First-principles data

Q: What does transition-state theory on r2SCAN+rVV10 give for the reaction Hf(OtBu)4 → C16H35HfO4* + H* (by C-H scission; Hf(OtBu)4 = tetrakis(tert-butoxo)hafnium) at a full inhibitor layer of butylphosphonic acid (bound by BuPO3H2 → PC4H10O3* + ½ H2; 5.7 per nm²), less one molecule per cell, on Ru(0001) (clean surface) (supercell area 1.57 nm², p_gas = 10 Pa) (remark: not checked against measurements; from a constrained structure, not a true saddle; the reference layer relaxed to a lower form; with estimated vibrations)?
A: The Arrhenius parameter Ea for the rate constant from the adsorbed state at 250 °C is 3.64 eV, the lg(A/s⁻¹) for the forward reaction of the adsorbed reactant, T = 250 °C is 11.4, the log10 of the first-order rate constant for reaction of the adsorbed species, in s⁻¹, at 250 °C is -23.7 and the log10 of the reaction probability at 250 °C is -37.1.

Q: What does LAK on r2SCAN geometries give for an O atom (bonded to 3 Ga; 3.97 Å from the defect) at interstitial H (charge -1; as a hydroxyl; nearest metals Ga at 2.4 Å, Ga at 2.7 Å, Ga at 3.6 Å, Ga at 3.7 Å and Ga at 3.7 Å) in a-Ga2O3 (remark: such values missed their lab check; a learned potential made the glass; metals trap two of the electrons, and in HSE06 such forms are almost never as stable as charge +1)?
A: The ¹⁷O quadrupole coupling constant (C_Q) is 4.65 MHz.

Task: estimate the DD-RSH-CAM result for Al on Hf's site in HfO2 (P42/nmc).
Answer: minimum Al–O interatomic distance in charge state +1 1.80 Å, aluminum displacement from the lattice site in the +1 charge state 0.58 Å, minimum Al–O interatomic distance in charge state -1 1.82 Å and aluminum displacement from the lattice site in the -1 charge state 0.00 Å

Q: What does LDA give for Hf0.5Zr0.5O2:(La,Nb) in the polar Pca2₁ phase, on 12.5% and 12.5% of cation sites respectively (fully relaxed, one Hf12Zr12La4Nb4O64 special quasirandom structure (SQS), single-domain, x_1 along the long axis and x_3 along P, with P referenced to fluorite) (remark: not checked against measurements; linear only in small strains)?
A: The elastic stiffness constant C11 is 316 GPa, the elastic stiffness constant C22 is 364 GPa, the elastic stiffness constant C33 is 298 GPa, the elastic stiffness constant C23 is 123 GPa, the elastic stiffness constant C13 is 93 GPa and the elastic stiffness constant C12 is 139 GPa.

Task: estimate the ωB97M-V//ωB97X-D3(BJ) result for the gas-phase reaction AlF(OH)2⁻ → Al(OH)2 + F⁻ (remark: not checked against measurements).
Answer: D(0 K) 3.63 eV

Task: estimate the rev-vdW-DF2 result for acac/Ir(211) (1.82 nm² cell, acac: acetylacetonate) (remark: lies above a mixture of thinner and denser layers in rev-vdW-DF2).
Answer: work function at a coverage of 3.3 per nm² 3.70 eV and mean net charge per adsorbate from Bader analysis, coverage 3.3 per nm² -0.48 e

Q: What does RPBE//r2SCAN+rVV10 give for the reaction Si-H* + SiMe3(NMe2) → Si-NMe2* + SiHMe3 (ligand's swap with surface hydrogen) on Si(100)-2×1 with both atoms of every dimer capped by a single H (slab model with a 1.18 nm² lateral cell) (remark: not checked against measurements)?
A: The ΔE_ads before reaction (negative if bound) is 0.32 eV, the ΔE_rxn from the separated reactants to the separated products is 0.19 eV, the product-complex energy relative to the separated reactants (products adsorbed, not yet desorbed) is 0.42 eV and the desorption energy of the gas-phase product is -0.23 eV.

Task: estimate the ωB97M-V//ωB97X-D3(BJ) result for the gas-phase dissociative electron attachment e⁻ + C5F12 → n-C3F7⁻ + C2F5 (parent molecule: perfluoropentane) (remark: not checked against measurements).
Answer: thermochemical threshold Eth(0 K) 1.67 eV

Q: What does rev-vdW-DF2 give for CHCHC(CHC)CHCH adsorbed on the Co (0001) facet?
A: The nearest surface Co distance from adsorbate C is 1.82 Å and the longest C-C bond length in the adsorbate is 1.46 Å.

Task: estimate the harmonic transition-state theory on optB88-vdW//rev-vdW-DF2 result for the splitting of CH3CH* into CH3* and CH* on the tetragonal MoSi2(112) surface with silicon as the outermost layer (remark: the same calculation in rev-vdW-DF2 missed its lab check on barriers; the surface itself rearranges).
Answer: log10 of the reverse reaction rate per site in s⁻¹ at unit coverages and 300 °C -9.9

Task: estimate the r2SCAN with semicore states result for an O atom (bonded to 3 Ga and 1 Zn at 1.91 to 2.12 Å) in a-InGaZnO4 obtained at a quenching rate of 270 K ps⁻¹ (quenched, defect-free, sample ID 8) (remark: such values missed their lab check; a learned potential made the glass).
Answer: ¹⁷O quadrupole coupling constant (C_Q) -3.24 MHz

Q: What does PBE0-D3(BJ) give for the gas-phase reaction Co(EtCp)2 + H2O → Co(EtCp)(OH) + EtCpH (remark: a ground state's spin is unsure)?
A: The modulus of the imaginary harmonic frequency of the transition structure is 1110 1/cm, the RTS(O-H) for bond breaking is 1.327 Å, the RTS(Co-C) for bond breaking is 3.037 Å, the d(C-H) of the forming bond in the transition state is 1.303 Å and the d(Co-O) of the forming bond in the transition state is 1.881 Å.

Q: What does r2SCAN give for the N vacancy at the top of the slip by 1/2[1-10] on (110) in TiN (Fm-3m)?
A: The V_rel (far from the fault) is -0.4 Å³.

Task: estimate the HSE06 on r2SCAN+rVV10 geometries result for antipolar o-Hf0.5Zr0.5O2 (Pbca) containing 6.25% La and 6.25% Sc on a cation basis plus compensating V_O on 3.12% of the O sublattice (fully relaxed, single Hf14Zr14La2Sc2O62 SQS) (remark: not checked against measurements).
Answer: calculated band gap (counting any defect levels) 5.2 eV

Task: estimate the HSE06 result for monoclinic (P21/c) HfO2 with N on 9.38% of the anion sites and compensating vacancies on 4.69% of the O sites (stress-free, Hf32O55N6 cell) (remark: not checked against measurements).
Answer: calculated band gap (counting any defect levels) 4.7 eV

Q: What does scalar-relativistic PBE0 give for an isolated P⁰–Cd⁰ atom pair (most stable electronic state found, E = 0 for the dissociated atoms) (remark: not checked against measurements)?
A: The two-body interaction energy at 0.6 Å separation is 772.4 eV, the two-body interaction energy at 0.7 Å separation is 474.9 eV, the two-body interaction energy at 0.8 Å separation is 289.8 eV, the two-body interaction energy at 0.9 Å separation is 176.4 eV, the two-body interaction energy at 1 Å separation is 109.9 eV and the two-body interaction energy at 1.1 Å separation is 70.18 eV.